First-principles data

Formula & Space group & Case & Method & Result \\
\hline
ZrAgZn & P-6m2 & - & r2SCAN-L & density of states within about 0.2 eV of the Fermi level 0.581 states/eV per atom; mean Fermi velocity 3.987 10⁵ m/s \\
RuTi3CN & Amm2 & at the lattice parameters of HfTi3CN & DFT-r2SCAN & density of states within about 0.2 eV of the Fermi level 0.600 states/eV per atom \\
B3N2As & P3m1 & P = 4 GPa & WC & density of states within about 0.2 eV of the Fermi level 0.084 states/eV per atom \\
PdAg & P-6m2 & - & MS2 & density of states within about 0.2 eV of the Fermi level 0.471 states/eV per atom; mean Fermi velocity 6.871 10⁵ m/s \\
HfNbSn & I4/mmm & - & r2SCAN+SOC & density of states within about 0.2 eV of the Fermi level 0.452 states/eV per atom \\
ordered CaCuSi0.5Ge0.5 & P-6m2 & at the lattice parameters of Ca2Zn2SiGe & DFT (LDA) & density of states within about 0.2 eV of the Fermi level 0.765 states/eV per atom \\
W4Cu & I4/mmm & - & LDA (VWN) & density of states within about 0.2 eV of the Fermi level 0.873 states/eV per atom \\
PdNiSi & P4/nmm & - & DFT-r2SCAN & density of states within about 0.2 eV of the Fermi level 0.131 states/eV per atom; Drude plasma energy (mean over directions) 3.678 eV; Drude plasma energy (in the basal plane) 3.777 eV; Drude plasma energy (along c) 3.470 eV; resistivity times mean free path, ρλ (mean over directions) 26.13 10⁻¹⁶ Ω m²; resistivity times mean free path, ρλ (in the basal plane) 24.57 10⁻¹⁶ Ω m² \\
CaOsPtSi2 & I-4m2 & - & DFT-PBEsol & density of states within about 0.2 eV of the Fermi level 0.308 states/eV per atom; shear modulus (Hill average) 91.25 GPa; Young's modulus (Hill average) 227.6 GPa; elastic constant C11 282.9 GPa; elastic constant C12 114.4 GPa; elastic constant C13 82.44 GPa \\
In4BAs5 & R3m & - & DFT-PBEsol & density of states within about 0.2 eV of the Fermi level 0.055 states/eV per atom \\
PtRh5 & P-62m & - & v2-sregTM & density of states within about 0.2 eV of the Fermi level 1.841 states/eV per atom \\
YScZr & P3m1 & - & BEEF-vdW & density of states within about 0.2 eV of the Fermi level 1.487 states/eV per atom; mean Fermi velocity 2.207 10⁵ m/s; Drude plasma energy (mean over directions) 3.085 eV; Drude plasma energy (in the basal plane) 3.443 eV; Drude plasma energy (along c) 2.202 eV; resistivity times mean free path, ρλ (mean over directions) 14.89 10⁻¹⁶ Ω m² \\
Hf2NbC3 & P-3m1 & -0.8% [0001] uniaxial strain & r2SCAN+SOC & density of states within about 0.2 eV of the Fermi level 0.248 states/eV per atom; energy relative to the unstrained cell 1.108 meV/atom; uniaxial stress, positive in tension -3.831 GPa \\
ScSn & Cmcm & - & LAK & density of states within about 0.2 eV of the Fermi level 0.560 states/eV per atom; mean Fermi velocity 4.578 10⁵ m/s \\
NiSn & P63/mmc & +0.75% [0001] uniaxial strain & DFT-PBEsol & density of states within about 0.2 eV of the Fermi level 0.522 states/eV per atom; mean Fermi velocity 6.981 10⁵ m/s; energy relative to the unstrained cell 0.376 meV/atom; uniaxial stress, positive in tension 1.013 GPa \\
CaZn2Ge2 & C2/m & at the lattice parameters of SrZn2Ge2 & DFT-PBEsol & density of states within about 0.2 eV of the Fermi level 0.156 states/eV per atom; resistivity times mean free path, ρλ (mean over directions) 54.77 10⁻¹⁶ Ω m² \\